Q: What does PET-MAD-S 1.6 (machine-learned potential) give for AuScC in P63mc?
A: The c44 is 58.35 GPa, the VRH Poisson's ratio is 0.331, the polycrystalline longitudinal sound velocity is 4.159 km s⁻¹, the transverse elastic wave velocity in the polycrystal is 2.091 km s⁻¹ and the Debye characteristic temperature from elastic data is 282.4 K.

Task: estimate the MACE-MPA-0 (machine-learned potential) result for CrSn2 in P6422 (remark: not the ground state).
Answer: c44 9.70 GPa